{"formula": "AlRhRuZr", "sg": "P4/nmm, No. 129", "xc": "DFT-r2SCAN", "ΔH_f [eV per atom]": -1.0}
{"formula": "CuSb₂Te₄Tl", "sg": "R3m, No. 160", "xc": "r2SCANh", "ΔH_f [eV per atom]": -0.2}
{"formula": "Pd₅Ti₃", "sg": "P4/mmm, No. 123", "xc": "DFT-r2SCAN", "ΔH_f [eV per atom]": -0.6}
{"formula": "Be5Si2N6", "sg": "C2", "xc": "DFT-HSE06", "ΔH_f [eV per atom]": -1.2}